DFT results

1. free-standing wz-ZnO(0001) (bulk space group P6_3mc, thickness of 7 cation layers), 2×2 cell (36 Å²), OH⁻ on the +P face and H⁺ on the −P face, 2 each, 1 Ca-for-Zn substitution(s) in the outermost cation layer at the −P surface: r²SCAN on r²SCAN+rVV10 geometries (remark: not checked against measurements) solution energy (taking up rock-salt CaO and giving off wurtzite ZnO) 0.592 eV per Ca